DFT results

Compound & Symmetry & Method & Remark & Result \\
\hline
Li2CaEuF8 & I-4, tetragonal & r²SCAN & - & net magnetization 0.42 μ_B/atom \\
LuNbN2 & P63/mmc, hexagonal & r²SCAN & - & modulus of rigidity (G) 187 GPa; Young's modulus 453 GPa; Poisson ratio (ν) 0.21; volumetric mass density 10.5 g/cm3; hydrostatic bulk modulus 261 GPa; AU 0.02 \\
CsCeS2 & R-3m & r²SCAN+rVV10 & - & occupied S 3p band center relative to the valence band maximum -2.99 eV \\
Rb2YbNb2O7 & I4/mmm & r²SCAN & - & g(EF) 0.46 per eV per atom \\
La6Mg2ON & Fm-3m, cubic & r²SCAN+rVV10 & - & principal EFG component Vzz at the N site 0.00 ×10²¹ V/m² \\
Ba2SrAs2 & P21/c & r²SCAN+rVV10 & - & volume 37.2 Å³ per atom \\
Zn2In3Ga4 & P-1, triclinic & r²SCAN & - & occupation n_3d per Zn atom 9.9; barycentre of the filled part of the Zn 3d band referenced to the Fermi energy -7.79 eV; occupation n_5s per In atom 1.3; barycentre of the filled part of the In 5s band referenced to the Fermi energy -4.48 eV; occupation n_5p per In atom 1.6; barycentre of the filled part of the In 5p band referenced to the Fermi energy -3.54 eV \\
TbCl2F & C2/c, monoclinic & GW (G₀W₀@r²SCAN) & 4f levels left out & theoretical energy band gap 8.07 eV \\
CuNiTe4 & C2/m, monoclinic & r²SCAN & - & ε1 at 633 nm -16; imaginary dielectric function ε2(633 nm) 18 \\
CaPd2Sn3 & C2/m, monoclinic & r²SCAN & - & DOS at the Fermi level (SOC included) 0.32 per eV per atom \\
La4IrZn & F-43m, cubic & r²SCAN & - & imaginary part of the interband dielectric function at 0.5 eV 117; imaginary part of the interband dielectric function at 0.75 eV 69; imaginary part of the interband dielectric function at 1 eV 54; imaginary part of the interband dielectric function at 1.25 eV 48; imaginary part of the interband dielectric function at 1.5 eV 35; imaginary part of the interband dielectric function at 2 eV 19 \\
Ca5Ag2Al & I4/mcm & r²SCAN & - & ε1 at 633 nm -11; imaginary dielectric function ε2(633 nm) 9.3 \\
YSc3S6 & P21/m, monoclinic & r²SCAN & - & average Bader volume of Y 14.2 Å3; average Bader volume of Sc 10.2 Å3; average Bader volume of S 26.5 Å3 \\
VPt8 & I4/mmm, tetragonal & r²SCAN & - & DOS at the Fermi level (SOC included) 1.04 per eV per atom; E_coh (SOC) 5.37 eV per atom \\
Cr2MnAl & P4mm, tetragonal & r²SCAN & - & formation energy per atom -0.09 eV per atom \\
La6As5P & C2/m, monoclinic & r²SCAN+rVV10 & - & volume 29.1 Å³ per atom \\